Computed values

r²SCAN on r²SCAN+rVV10 geometries predicts that a Si atom (in Cl2Si; bonded to 2 Cl, and to O and Si of the surface) of reacted SiCl2 (turned into Cl2HOSi (with OH from the slab, on Si)) on silicon (100) surface (2×1) whose dimers each carry one hydrogen atom and one OH group, with all the groups on the same side of the row (adsorbed at a surface density of 0.85 × 10¹⁴ per cm²) (remark: the surface is metastable, as it has a lower form; other products may be lower) has a ground-state q$_{Bader}$(Si) of 2.06 e, a Si Bader charge (core-hole state, incl. hole charge) of 1.60 e and an increase in the adsorbate's Bader electron population with the core hole (an overestimate of the charge transfer) of 0.82.
r²SCAN on r²SCAN+rVV10 geometries predicts that a surface Si atom (bonded to 3 N and H; 0.3 Å below the adsorbate-free surface's top heavy atom) beside intact adsorbed Si2H6 on bare β-Si3N4(0001) (coverage 0.67 per nm²) (remark: the surface is metastable, as it has a lower form; at best metastable, as a reacted form is lower) has a ground-state q$_{Bader}$(Si) of 2.96 e and a Si Bader charge (core-hole state, incl. hole charge) of 2.73 e.
r²SCAN on r²SCAN+rVV10 geometries predicts that a Si atom (in C3H9Si; bonded to 3 C, and to O of the surface) of reacted SiMe3(NMe2) (split into C3H9Si (on O) and C3H9N (with CH3 from the slab, with no bond to the surface)) on α-cristobalite-type SiO$_{2}$(101) with a surface OCH$_{3}$ concentration of 4.9 × 10¹⁸ m⁻² (adsorbed at a surface density of 0.61 × 10¹⁴ per cm²) (remark: other products may be lower) has a ground-state q$_{Bader}$(Si) of 2.91 e, a Si Bader charge (core-hole state, incl. hole charge) of 2.22 e and an increase in the adsorbate's Bader electron population with the core hole (an overestimate of the charge transfer) of 0.21.